Calculated properties

single Ge vacancy in the near-interface region of GeO2 on (001)-oriented Ge, 0.9 Å into the Ge from interface 1, at a site bonded to 2 Ge + 2 O, Fermi level at the VBM of Ge, against Ge by DFT-HSE06 (remark: one site in one model; the defect moves or rebonds away from this site; includes a wider rearrangement of the stack; not converged with the cell's size; not checked against measurements) -> defect formation energy E_f for q = 0 1.28 eV
bixbyite In2O3 [#206], Os_{In} defect, In site, CN = 6 (O), d_avg = 2.18 Å, M = 3 μB (q = +2), 2 μB (q = +1) by HISS (remark: this method missed its lab check) -> (+1/+2) double donor level above the valence band 2.49 eV, (+1/+2) double donor level below the conduction band 1.06 eV